{"formula": "Si(100)-(2×1), with one OH and one H on each dimer, and every OH on the same side of the row", "case": "surface Si atom (bonded to 2 Si, and to N and Co of the adsorbate; 1.5 Å below the adsorbate-free surface's top heavy atom) beside reacted Co(CO)3(NO) (turned into C3HCoNO4 (with H from the slab, on Si)), coverage 0.85 per nm²", "xc": "r2SCAN ΔSCF on r2SCAN+rVV10 geometries", "remark": "its lab check passed, but had no case like this; the surface is metastable, as it has a lower form; other products may be lower", "core-level Si 2p3/2 binding energy (from the vacuum level of the adsorbate-free surface, calibrated to one measured line) [eV]": 104.47, "core-level Si 2p3/2 binding-energy shift (relative to the substrate's own line) [eV]": 0.90, "initial-state part of the Si 2p3/2 shift (relative to the substrate's own line) [eV]": 0.66, "final-state (screening) part of the Si 2p3/2 shift (relative to the substrate's own line) [eV]": 0.24}